Computed values

Compound & Symmetry & Case & Method & Remark & Result \\
\hline
RhCl(CO)2 adsorbed on Rh(111) precovered with 6.0 Cl per nm² & - & 1.01 nm² cell & rev-vdW-DF2 & an adsorbed state may be short-lived & shortest bond from adsorbate Rh to surface Rh 2.50 Å; shortest C–Rh bond length between adsorbate and surface 1.98 Å; intramolecular Rh–C bond length of the adsorbed species 2.00 Å; intramolecular C–O bond length of the adsorbed species 1.17 Å; intramolecular Rh–Cl bond length of the adsorbed species 2.24 Å \\
Al$_{3}$Ni & Pnma & site-exchange disorder, long-range atomic order 0.75, ordered limit 1, random limit 0 & r²SCAN on PBEsol geometries & - & approximate relative contribution of aluminum to the PDOS at E$_{F}$ 32 %; approximate relative contribution of nickel to the PDOS at E$_{F}$ 68 % \\
gaseous Cu3(C5H4F3N2)3 (C5H4F3N2 has SMILES Cc1cc(C(F)(F)F)n[n-]1) & - & from the crystal with space group Cc, 2 formula units per primitive cell & rev-vdW-DF2 & - & permanent electric dipole moment (μ) 6.43 D; Cu-N bond length (avg.) 1.844 Å \\
the gas-phase reaction As(OH) → As + OH & - & - & ωB97M-V//PBE0-D3(BJ) & not checked against measurements & bond dissociation enthalpy, ΔH_298 316.4 kJ/mol; Gibbs free energy of reaction at 298 K and 1 bar 286 kJ/mol; Gibbs free energy of reaction at 500 K and 1 bar 265 kJ/mol; Gibbs free energy of reaction at 700 K and 1 bar 243 kJ/mol \\